{"compound": "[CeF2(H2O)6]²⁺ dissolved in water", "system": "tetragonal antiprism in the singlet state", "method": "B3LYP-D4/C-PCM with 12 explicit outer waters", "mean bond length ⟨Ce–F⟩ [angstrom]": 2.095, "average Ce–Ow bond distance [angstrom]": 2.501, "number of H-bonds donated by the solute to the outer waters": 12, "no. of H-bonds accepted from outer H₂O": 4}